DFT results

ordered KNaS0.5Se0.5 (space group P4mm), neutral hydrogen interstitial defect, 24-atom supercell by DFT-PBEsol -> net spin moment of the cell 1 μB, largest spin moment on one atom 0.280 μB
RbKBrI (space group P4/mmm), Te substituting for I, 1 in 8 by DFT-r2SCAN -> net spin moment of the cell 0.998 μB, largest spin moment on one atom 0.455 μB
V2Pt2S3Se5 (space group Cm), Cl substituting for S (site 2 of 3), 1 in 6 by r2SCAN+D3(BJ) -> net spin moment of the cell 4.977 μB, largest spin moment on one atom 1.878 μB
Cs2CaCl2I2 (space group I4/mmm), selenium incorporated on the iodine sublattice, site fraction 1/10 by DFT-r2SCAN -> net spin moment of the cell 1 μB, largest spin moment on one atom 0.720 μB
Rb2ScInCl6 (space group R-3), neutral Cl vacancy, 30-atom cell by DFT (LDA) -> net spin moment of the cell 1 μB, largest spin moment on one atom 0.509 μB
HfTaFe4 (space group F-43m), aluminum incorporated on the iron sublattice, site fraction 1/16 by DFT-PBEsol (remark: doubtful) -> net spin moment of the cell 20.1 μB
Na2HgSnSe4 (space group I-4), Ag substituting for Hg, 1 in 4 by DFT-PBEsol -> net spin moment of the cell 1 μB, largest spin moment on one atom 0.183 μB
Ga7P4Sb3 (space group Cm), neutral missing antimony atom (site 2 of 3), 42-atom supercell by r2SCAN0 (remark: doubtful) -> net spin moment of the cell 0.500 μB, largest spin moment on one atom 0.072 μB
cubic lanthanum sesquioxide, cadmium incorporated on the lanthanum sublattice (site 1 of 2), site fraction 1/16 by DFT (LDA) -> net spin moment of the cell 0.999 μB, largest spin moment on one atom 0.101 μB
wolframite-type MgMoO4 (space group P2/c), Hf substituting for Mo, 1 in 4 by LDA+U -> net spin moment of the cell 1.999 μB, largest spin moment on one atom 0.475 μB
3C-SiC (space group F-43m), Cd substituting for Si, 1 in 27 by DFT-PBEsol (remark: doubtful: the moment doesn't fit the electron count, so bands are partly filled on this k-mesh) -> net spin moment of the cell 1.185 μB, largest spin moment on one atom 0.105 μB
ordered Na0.5Li0.5SnBr3 (space group R3), aluminum incorporated on the tin sublattice (site 1 of 2), site fraction 1/6 by optPBE-vdW -> net spin moment of the cell 1 μB, largest spin moment on one atom 0.231 μB
ordered W0.5Mo0.5S1.5Te0.5 (space group R3m), neutral tellurium-on-molybdenum antisite defect, 54-atom supercell by rVV10 (remark: doubtful: the moment doesn't fit the electron count, so bands are partly filled on this k-mesh) -> net spin moment of the cell 1.562 μB, largest spin moment on one atom 0.139 μB
Ca2MnSnSe4 (space group P2/m), neutral O interstitial, 32-atom cell by DFT-r2SCAN -> net spin moment of the cell 20 μB, largest spin moment on one atom 4.566 μB
barium tellurate (space group P2_1/c), phosphorus incorporated on the oxygen sublattice (site 2 of 4), site fraction 1/32 by DFT-PBEsol -> net spin moment of the cell 1 μB, largest spin moment on one atom 0.509 μB
Cs3CdCl5 (space group I4/mcm), neutral missing cesium atom (10-fold site), 36-atom supercell by DFT-r2SCAN (remark: doubtful) -> net spin moment of the cell 1 μB